{"compound": "copper (Cu)", "space_group": "Fm-3m", "system": "C-C pair (interstitial C), supercell of 108 sites, d(C–C) = 2.83 Å, 2 host neighbors in common, CN(C–Cu) = 6 each", "method": "r2SCAN meta-GGA", "excess relaxation volume of the pair over the two separated defects combined [Å^3]": 0.2, "maximum host-atom displacement [Å]": 0.19, "Bader charge on C [e]": -0.92, "minimum C-Cu distance [Å]": 1.87}
{"compound": "interstitial F in amorphous In-Ga-Zn oxide (In:Ga:Zn = 2:1:3)", "system": "at a site where it rests at charge -1 as a fluoride ion, with F bonded to Zn at 2.08 Å, Zn at 2.08 Å, Zn at 2.37 Å, Fermi level at the conduction band minimum, against ½F2", "method": "DD-PBE0", "remark": "a learned potential made the glass; not checked against measurements; one site in one model", "E_f (q = -1) [eV]": -3.10}
{"compound": "amorphous indium gallium zinc oxide with an atomic ratio of In:Ga:Zn = 2:1:1", "system": "O atom (bonded to 2 In, 1 Ga and 1 Zn; 3.50 Å from the defect) at interstitial H (charge -1; as a hydroxyl; nearest metals Ga at 2.5 Å, Ga at 2.6 Å, In at 2.7 Å, In at 2.7 Å and In at 2.8 Å)", "method": "r2SCAN meta-GGA", "remark": "not checked against measurements; a learned potential made the glass; metals trap two of the electrons, and in HSE06 such forms are almost never as stable as charge +1; includes a lasting rearrangement of the glass; without the cell's charged background, about 0.2 eV higher per unit of positive charge; with the core hole its sign may differ", "initial-state contribution to the O 1s binding energy shift from the average over O atoms in the defect-free film [eV]": 0.23, "O 1s binding energy shift without final-state effects, relative to the same atom in the absence of the defect [eV]": -0.01}
{"compound": "gas-phase dissociative ionization e⁻ + Mo(O)EtCl → MoOCl⁺ + C2H5 + 2 e⁻", "method": "CCSD(T)//ωB97X-D3(BJ)", "remark": "not checked against measurements; some of this molecule's thresholds have a large triples correction; a ground state's spin is unsure", "thermodynamic energy threshold E_thr at 0 K [eV]": 11.04}